r²SCAN gives Na₂MgGeO₄ in No. 7 an atomic volume of 13.3 Å³ per atom. HSE06+D3 gives MgSnSb2Br4 in P3m1 a formation energy from the elements of -0.84 eV atom⁻¹. Boltzmann equation in PET-MAD (on a structure that the potential relaxed and DFT didn't) gives PbBi2Te4 in R-3m (temperature: 300) a directionally averaged lattice contribution to the thermal conductivity at 300 K (MLFF + BTE) of 1.10 W/mK, a lattice contribution to the thermal conductivity at 300 K, maximum over all directions (Boltzmann transport, machine-learnt potential) of 1.40 W/mK, a κL along the lowest-κ direction at 300 K (MLIP, BTE) of 0.50 W/mK, a max/min LTC anisotropy at 300 K (MLIP-BTE) of 2.98, a mean lattice contribution to the thermal conductivity at 300 K with all elements monoisotopic (Boltzmann equation, machine-learnt potential) of 1.10 W/mK and an average phonon broadening relative to mode frequency at 300 K from the BTE with a machine-learning force field of 3.3 %. HSE gives ZnCrF₈ in No. 148 a theoretical direct band gap of 1.47 eV.